Computed values

Within HSE06, CdCoTeO6 [P-31c] is found to have a computed energy band gap of 2.72 eV. The 197Au Mössbauer spectrum of AuIn2 [C2/m] was studied in r2SCAN, where its electric quadrupole splitting at the gold nucleus equals -1.08 mm/s, its V_zz(Au) equals -9.45 ×10²¹ V/m² and its asymmetry parameter η of the Au EFG tensor equals 0.68. Ca3TeSe2 [P-3m1] was studied in HSE06 + SOC, where its intrinsic Seebeck coefficient along the a axis at 900 K equals -207 μV/K and its Seebeck tensor component S_cc at 900 K without doping equals -1172 μV/K. The 197Au Mössbauer spectrum of HfRhAu [I4mm] was studied in r2SCAN, where its electric quadrupole splitting at the gold nucleus equals -2.74 mm/s, its V_zz(Au) equals -25.8 ×10²¹ V/m² and its asymmetry parameter η of the Au EFG tensor equals 0.00. The 193Ir Mössbauer spectrum of Y3Mg3Ir2Pt [P-62m] was studied in r2SCAN, where its electric quadrupole splitting at the iridium nucleus equals 2.48 mm/s, its V_zz(Ir) equals 16.1 ×10²¹ V/m² and its asymmetry parameter η of the Ir EFG tensor equals 0.00. Within r²SCAN + SOC, V2CrCo [P4/mmm] is found to have a m_orb(Cr) for M ∥ c of -0.004 μB. Within r²SCAN + SOC, La2MgFe2 [Cmmm] is found to have an orbital moment μ_L of La for b-axis magnetisation of -0.027 μB, an orbital moment μ_L of Fe for b-axis magnetisation of 0.046 μB, a m_orb(La) for M ∥ c of -0.016 μB and a m_orb(Fe) for M ∥ c of 0.047 μB. Within r2SCAN, La8RuRh2Ir [P2/m] is found to have a V_zz(Ir) of 12.0 ×10²¹ V/m², an asymmetry parameter η of the Ir EFG tensor of 0.06, a magnitude of C_Q(Ir) of 237 MHz and an Ir NQR frequency ν_NQR (highest line) of 119 MHz. The 197Au Mössbauer spectrum of Sc3PdAuIn3 [P-6] was studied in r2SCAN, where its electric quadrupole splitting at the gold nucleus equals 1.39 mm/s, its V_zz(Au) equals 13.1 ×10²¹ V/m² and its asymmetry parameter η of the Au EFG tensor equals 0.00. Within r²SCAN with HSE06 band edges, Ru on Nb's site in ferroelectric LiNbO3 [R3c] (in the growth that favours it most) is found to have a defect formation energy with E_F halfway between the VBM and CBM of 0.62 eV. Sc2Co2Cu [P4/mbm] was studied in r2SCAN, where its elastic stiffness C33 equals 123 GPa and its elastic stiffness C66 equals 34.2 GPa. BaCeAgSeS2 [Cmcm] was studied in HSE06, where its computed minimum vertical gap between the valence and conduction bands equals 2.71 eV. Within r2SCAN, La6OsO12 [R-3] is found to have a V_zz(Os) of -16.4 ×10²¹ V/m² and an asymmetry parameter η of the Os EFG tensor of 0.81. Holes in Ba3V2Se8 [R-3m] was studied in HSE06 + SOC, where its peak thermoelectric power factor per relaxation time at 300 K equals 7.0 ×10¹⁰ W/(m K² s). CsFeBP3O11 [Pnma] was studied in r²SCAN + SOC, where its magnetic anisotropy constant K equals 0.0057 MJ/m³ and its MCA energy equals 0.0083 meV per magnetic atom. Within HSE06 + SOC, holes in AgBi(SO4)2 [R-3] is found to have a Seebeck coefficient α for a doping density of 1e+18/cm³ at 900 K of 820 μV/K, a Seebeck coefficient α for a doping density of 1e+19/cm³ at 900 K of 622 μV/K, a Seebeck coefficient α for a doping density of 1e+20/cm³ at 900 K of 423 μV/K and a Seebeck coefficient α for a doping density of 1e+21/cm³ at 900 K of 223 μV/K. Within r2SCAN, ScHfAu [C2/m] is found to have a magnitude of C_Q(Hf) of 1248 MHz, a Hf NQR frequency ν_NQR (highest line) of 240 MHz, a V_zz(Au) of 7.16 ×10²¹ V/m², an asymmetry parameter η of the Au EFG tensor of 0.94, a magnitude of C_Q(Au) of 94.7 MHz and an Au NQR frequency ν_NQR (highest line) of 53.9 MHz. F substituting for O (F_O) in fergusonite lanthanum niobate (at (0.15, 0.29, 0.66), Wyckoff 8f) was studied in r²SCAN with HSE06 band edges, where its classical hole capture barrier from the configuration coordinate diagram (initial charge 0) equals 3.03 eV. Within r2SCAN, a PdTe/InGaAs2 (001) Schottky contact is found to have an interface energy E_int of 0.54 J m⁻². α-GaPO4 [P3121] (at 300 K) was studied in r2SCAN, where its κ_L equals 5.0 W/m-K, its lattice contribution to thermal conductivity in the isotopically pure limit equals 5.0 W/m-K, its lattice contribution to the thermal conductivity with 100 nm grains equals 3.3 W/m-K, its lattice component of thermal diffusivity equals 2.4 mm²/s and its anharmonic phonon line width in % of frequency (heat-capacity-weighted average) equals 1.8. Within HSE06 with a spin-orbit shift, the 2D heterostructure BiI3/PbI2 is found to have a computed band gap of the bottom layer of 2.450 eV and a computed band gap of the top layer of 2.035 eV. FrBiHgTe3 [Cmcm] was studied in r²SCAN+rVV10, where its V_zz(Hg) equals -12.7 ×10²¹ V/m², its asymmetry parameter η of the Hg EFG tensor equals 0.62, its magnitude of C_Q(Hg) equals 118 MHz and its Hg NQR frequency ν_NQR (highest line) equals 62.9 MHz. stannite copper magnesium tin selenide was studied in HSE06 + SOC, where its undoped Seebeck coefficient at 600 K in the density-of-states scattering model equals -756 μV/K and its undoped Seebeck coefficient at 900 K in the density-of-states scattering model equals -496 μV/K. KBa2Zn3F12 [R-3m] was studied in HSE06, where its maximum magnitude of the atomic-sphere moment μ(Zn) equals 0.10 μB. SrLaAuS3 [Cmcm] was studied in r²SCAN + SOC, where its intrinsic Seebeck coefficient along the a axis at 900 K equals -693 μV/K, its undoped thermopower at 900 K with ∇T along b equals -812 μV/K and its Seebeck tensor component S_cc at 900 K without doping equals -732 μV/K. NiHf2S4 [Cm] was studied in HSE06 + SOC, where its intrinsic conductivity normalised by the scattering time τ along the axis of highest σ at 600 K equals 0.0022 ×10¹⁸ per Ω m s, its intrinsic conductivity normalised by the scattering time τ along the axis of highest σ at 900 K equals 0.065 ×10¹⁸ per Ω m s, its undoped conductivity-to-relaxation-time ratio in the second most conductive principal direction at 600 K equals 0.0015 ×10¹⁸ per Ω m s, its undoped conductivity-to-relaxation-time ratio in the second most conductive principal direction at 900 K equals 0.049 ×10¹⁸ per Ω m s, its undoped σ/τ along the least conducting axis at 600 K equals 0.0014 ×10¹⁸ per Ω m s and its undoped σ/τ along the least conducting axis at 900 K equals 0.047 ×10¹⁸ per Ω m s. Li5VO(PO4)2 [Ibam] was studied in r²SCAN + SOC, where its magnetic anisotropy constant K equals 0.037 MJ/m³ and its MCA energy equals 0.038 meV per magnetic atom. KAgHg2Cl8 [P-1] was studied in r²SCAN+rVV10, where its V_zz(Hg) equals -53.7 ×10²¹ V/m², its asymmetry parameter η of the Hg EFG tensor equals 0.04, its magnitude of C_Q(Hg) equals 502 MHz and its Hg NQR frequency ν_NQR (highest line) equals 251 MHz. Sc5Sn2As [I4/mcm] was studied in r2SCAN, where its universal anisotropy factor A_U equals 2.1. Ag2Cl13 [P-1] was studied in r²SCAN+rVV10, where its magnetic moment per atom equals 0.00 μB/atom. Within r²SCAN+rVV10, Ba4AgAu [C2/c] is found to have a bulk resistivity times mean free path along the axis where the product is largest of 54.9 ×10⁻¹⁶ Ω m². Within r2SCAN, KF5 [P-1] is found to have an energy above hull (E_hull) of 32 meV per atom, a cohesive energy (E_coh) of 1.91 eV per atom and a density of 2.36 g cm⁻³.